DFT results

[PBEsol+SOC] MnPdS2 [R-3m]: density of electronic states g(E) within roughly 0.2 eV on either side of the Fermi level = 0.577 states/eV per atom, largest atomic spin magnetic moment = 1.967 μB, largest orbital moment magnitude on any atom = 0.009 μB
[DFT (PBEsol)] RuCuAl₂ [P4/mmm, #123]: density of electronic states g(E) within roughly 0.2 eV on either side of the Fermi level = 0.302 states/eV per atom, average Fermi velocity = 6.515 10⁵ m/s, Hill shear modulus = 90.94 GPa, VRH Young's modulus = 231.7 GPa, c11 = 267.6 GPa, c12 = 125.9 GPa